Calculated properties

When a nanosheet of gallium(II) selenide is calculated with HSE06@PBE, the calculated minimum direct band gap is 2.956 eV. When a nanosheet of PtSSe (bilayer, 180° twist, Se on top of Se) is calculated with HSEsol, the calculated minimum direct band gap is 1.815 eV. We ran DFT (LDA) on a nanosheet of WSSe (double layer, interlayer rotation 180°, S at the Se top site) and found that its calculated minimum direct band gap is 1.176 eV. We ran hybrid DFT (HSE06) on a nanosheet of In₂SeS and found that its calculated minimum direct band gap is 2.703 eV.